Simulation summary

| formula | system | functional | remark | result |
|---|---|---|---|---|
| the reaction PH2* → PH* + H* on Ni/Si-terminated NiSi(111) | - | r²SCAN+rVV10//rev-vdW-DF2 | the same calculation in rev-vdW-DF2 missed its lab check; the surface itself rearranges | barrier height from the adsorbed reactant to the transition state 0.23 eV |
| single gas-phase pair of neutral Br and Hf atoms | state: lowest found, energy reference: free atoms | scalar-relativistic Hartree-Fock | not checked against measurements | pair potential V(r) at r = 0.35 Å 8635.9 eV; pair potential V(r) at r = 0.4 Å 5873.8 eV; pair potential V(r) at r = 0.45 Å 4136.3 eV; pair potential V(r) at r = 0.5 Å 2979.6 eV; pair potential V(r) at r = 0.6 Å 1566.4 eV; pair potential V(r) at r = 0.7 Å 869.2 eV |
| Mo(NH2)F4* → Mo(NH)F4* + H* on the Mo/N-terminated β-Mo2N(001) surface | - | optB88-vdW//rev-vdW-DF2 | the same calculation in rev-vdW-DF2 missed its lab check | barrier height from the adsorbed reactant to the transition state 1.30 eV |
| displacement of 2 H2O from [Zn(H2O)6]²⁺(aq) by CO3²⁻(aq) to form [Zn(HCO3)(OH)(H2O)3](aq) | ligand, in any protonation state: carbonate | ωB97M-V/SMD//B3LYP-D4 with no outer waters | this method missed its lab check; the method's mean absolute error on like measurements is 8.1 log units | lg K for complex formation at 25 °C 15.1; standard free energy of reaction (ΔG°_r, 25 °C) -86.1 kJ/mol |
| amorphous In-Ga-Zn-O (In:Ga:Zn = 2:3:1) | In atom (bonded to 5 O; to 6 O without the defect; 2.67 Å from the defect) at an O vacancy (charge +2; the missing O was bonded to 1 In, 2 Ga and 1 Zn; nearest metals Ga at 1.9 Å, Ga at 2.2 Å, Zn at 2.3 Å, In at 2.7 Å and Ga at 3.0 Å) | r²SCAN | such values missed their lab check, which had only other elements; a learned potential made the glass | indium-115 quadrupolar coupling C_Q -143 MHz; quadrupolar asymmetry parameter η_Q 0.82 |
| formation of the OH⁺ fragment ion via e⁻ + Nb(OH) → Nb + OH⁺ + 2e⁻ in the gas phase | - | CCSD(T)//ωB97X-D3(BJ) | not checked against measurements | thermodynamic threshold energy at 0 K 17.71 eV |
| gaseous Ru(CO)⁻ | anion of: carbonylruthenium | ωB97M-V//ωB97X-D3(BJ) | - | 2S+1 (ground state) 2 |
| bare Ir(111) slab | N atom (bonded to 2 C and Ta; N-C 1.45 to 1.47 Å, N-Ta 2.06 Å) of intact adsorbed Ta(NMe2)5, at a coverage of 0.98/nm² | PBEsol ΔSCF on r²SCAN+rVV10 geometries | not checked against measurements; partly dissociated, with a bond stretched by over 18% | core-level N 1s binding-energy shift (relative to N bonded to 2 C and Ta in gaseous Ta(NMe2)5, 1.44, 1.45 and 2.03 Å from its heavy neighbours, after adding the adsorbate-free surface's work function) 0.66 eV |
| InGaZnO4 in the amorphous phase | Ga atom (bonded to 4 O; 2.67 Å from the defect) at an O vacancy holding two H (charge +2; as one H on metal and a hydroxyl; the missing O was bonded to 3 In and 1 Zn; nearest metals In at 2.0 Å, In at 2.3 Å, In at 2.4 Å, Zn at 2.4 Å and Zn at 3.0 Å) | LAK on r²SCAN geometries | such values missed their lab check; a learned potential made the glass | ⁷¹Ga QCC (C_Q) 18.7 MHz |
| Cu(111) (clean surface) | pentakis(dimethylamido)tantalum adsorbed on a full inhibitor layer of acetic acid (bound by AcOH → C2H3O2* + ½ H2; 6.7 per nm²), 1.48 nm² supercell, gas pressure 10 Pa | transition-state theory on optB88-vdW//r²SCAN+rVV10 | not checked against measurements; with estimated vibrations | log10 of the equilibrium site occupancy (fraction of sites) by the intact molecule at 250 °C, neglecting reactions -9.2 |
| the gas-phase reaction BMe2(OMe) → BMe(OMe) + Me | - | PBE0-D3(BJ) | - | B-C bond length to the leaving ligand in the reactant 1.576 Å; total WMBO to the leaving ligand 1.00; inverse compliance constant of the breaking bond 359 N/m; sum of Bader atomic charges over the leaving ligand in the reactant -0.67 e; electronic dissociation energy to unrelaxed fragments 483 kJ/mol |
| CH3CH2O adsorbed on Ni(111) | - | optB88-vdW//rev-vdW-DF2 | the same calculation in rev-vdW-DF2 missed its lab check | ΔE_f (vs. CH4(g), H2O(g), H2(g)) 0.81 eV |
| amorphous In-Ga-Zn-O (In:Ga:Zn = 3:2:1) | Ga atom (bonded to 5 O at 1.87 to 2.08 Å), quenched structure 1, no defects | r²SCAN | such values missed their lab check; a learned potential made the glass; the sign means little, as η is near 1 | ⁷¹Ga QCC (C_Q) -3.2 MHz; quadrupolar asymmetry parameter η_Q 0.98 |
| gas-phase reaction Ru(C2H5)Cp(CO) + Si(OH)3(Si(OH)3) → Ru(Si(OH)3)2(C2H5)Cp(CO) | second reactant: a molecular model of an oxygen vacancy, which is an Si-Si bond; surface modeled: silica | PBE0-D3(BJ)//ωB97X-D3(BJ) | not checked against measurements | enthalpy barrier at 298 K with respect to the free reactants on the singlet potential energy surface 64.0 kJ/mol |
| wz-AlN:Mg,Zr with 8.33% Mg and 8.33% Zr as percentages of all cation sites | single-domain (0001) epitaxial film, -2% biaxial strain, alloy modeled by one Al40Mg4Zr4N48 SQS | GGA-PBEsol | the same calculation in r2SCAN+rVV10 missed its lab check | effective thin-film piezoelectric coefficient d33,f (substrate-clamped, along the surface normal) 4.71 pm/V |
| substrate-free film comprising 5 (111) cation planes of the cubic HfO2 crystal (P-43m) | at -4.5% biaxial strain, bare, held to its symmetry | one-shot HSE06 on r²SCAN+rVV10 orbitals and geometries | not checked against measurements; keeps its phase only while its symmetry is held | surface energy σ (mean of both faces, relative to the equally strained crystal) 0.7 J/m2; E_rel (ref. bulk m-phase, P21/c, at zero strain) 462.0 meV per cation |